First-principles data

## silanol-terminated α-quartz SiO2(0001) slab (geminal SiOH: 9.7 nm⁻²), surface O atom (bonded to H and Si, and to Mo of the adsorbate; donating an H bond to O; 0.2 Å above the adsorbate-free surface's top heavy atom) beside intact adsorbed MoOCl4, θ = 0.70 nm⁻²
r2SCAN on r2SCAN+rVV10 geometries results
Bader charge of O (ground state): -1.49 e
Bader charge of O (with the core hole, counting its charge): -0.91 e

## Ge(100)-(2×1), with one H on each dimer atom, O atom (in ClMoO2; bonded to Mo; one of 2 alike) of the adsorbed product of the step Ge-H* + MoO2Cl2 → Ge-MoO2Cl* + HCl, coverage 0.78 per nm²
r2SCAN on r2SCAN+rVV10 geometries results
remark: the product may have lower forms
Bader charge of O (ground state): -0.82 e

## pristine ruthenium (0001) substrate, O atom (in C9H9O3Ru; bonded to C; one of 3 alike) of the adsorbed product of the step Ru(dmbd)(CO)3 → C9H9O3Ru* + H* (Ru(dmbd)(CO)3 dissociates at a C-H bond of one of the diene's methyls; dmbd = 2,3-dimethylbutadiene), θ = 0.99 nm⁻²
r2SCAN on r2SCAN+rVV10 geometries results
remark: the product may have lower forms
Bader charge of O (ground state): -1.14 e
range of the initial-state O 1s shifts over the like atoms (highest less lowest): 0.12 eV

## (0001)-oriented wurtzite-phase ZnO, surface-hydroxylated to 5.6 bridging OH groups/nm², O atom (in C2F3O2; bonded to C, and to Zn of the surface; one of 2 alike) of the adsorbed product of the step OH* + CF3COOH → O2CCF3* + H2O, θ = 0.92 nm⁻²
r2SCAN on r2SCAN+rVV10 geometries results
remark: the slab has an unscreened polarization field; the product may have lower forms
Bader charge of O (ground state): -1.23 e
Bader charge of O (with the core hole, counting its charge): -0.72 e
adsorbate's gain of Bader electrons with the core hole (which overstates the charge transfer): 0.18
range of the initial-state O 1s shifts over the like atoms (highest less lowest): 0.06 eV